Within rVV10, GaAsP2S6 in R3 is found to have a mass per unit volume of 2.850 g/cm^3, an average nearest-neighbor distance of 2.218 angstrom, a cell parameter a of 6.424 angstrom, a cell length c of 19.51 angstrom and an avg. 1NN shell distance (S site) of 2.066 angstrom.
Within r2SCAN, Al5InN6 in P31m is found to have a ΔHf of -1.36 eV atom⁻¹.
CuAu-ordered Ga0.5Al0.5N in P-4m2 (under uniaxial strain of +3% in the [001] direction, other dimensions fixed) was studied in LDA (remark: doubtful), where its uniaxial stress (+ tensile, − compressive) equals 8.560 GPa.
ZrTiSn2Te8 in P2/m was studied in vdW-DF-cx, where its N(E) within ~0.4 eV of EF equals 0.571 states/eV per atom.
Within PBE, GaTaGe2 in P6_3mc is found to have a ΔHf of 0.33 eV atom⁻¹.
TiV3O8 in P2/m was studied in PBEsol, where its cell parameter a equals 4.553 angstrom, its b equals 2.844 angstrom, its cell length c equals 9.127 angstrom, its mass per unit volume equals 4.620 g/cm^3, its average nearest-neighbor distance equals 1.903 angstrom and its β (conventional cell) equals 90.33 °.
Within WC, a sheet of FePS3 is found to have a maximum local spin moment of 2.609 μ_B.
ordered In0.4Ga0.6Sb in R3m was studied in PBEsol, where its ΔHf equals -0.08 eV atom⁻¹.
ordered Zr0.125Ti0.875Si in Pmmm was studied in PBEsol, where its ΔHf equals -0.61 eV atom⁻¹.
Within PBEsol, Cu2GaAlO4 in C2/m (under biaxial strain of -1.5% in the (001) plane) is found to have a calculated minimum direct band gap of 1.512 eV.
Within PBEsol, hcp Mg (+0.75% [11-20] uniaxial strain) is found to have a mean lateral strain ε_lat of -0.441 %.
CdPt7 in Fm-3m was studied in PBEsol, where its ΔHf equals -0.11 eV atom⁻¹.